At the WC level, Ca2AsF [Pmmn] (on the lattice of Ca2PF) shows a theoretical smallest direct gap of 0.901 eV.